Computed values

Formula  Space group  Functional  Formation energy from the elements [eV/atom]  measured
Hg8Zn7NiO16  R-3m, rhombohedral  r2SCANh  -0.9  -
La4Al2O9  P21/c, monoclinic  HSE06  -3.5  -
CaMn2F6  P-31m, trigonal  r2SCAN  -3.3  -
Ti3WC4  R-3m  r2SCAN  -0.7  -
CsSbTeO6  Imma, orthorhombic  r2SCAN+rVV10  -1.6  -
Co2Ta9S6  P-62m, hexagonal  r2SCAN+rVV10  -0.8  -
MgPt2Al  Fm-3m  r2SCAN  -1.0  -
CuCrP2Te6  C2  r2SCAN+rVV10  -0.1  -
TmPd6Bi  Fm-3m  r2SCAN  -0.6  -
YPdIn  P-62m, hexagonal  r2SCAN  -0.9  -
SrAl2Te4  P4/nbm, tetragonal  r2SCAN+rVV10  -1.0  -
tetragonal strontium molybdate  -  r2SCAN  -2.8  formation enthalpy = -1559 kJ/mol (tetragonal)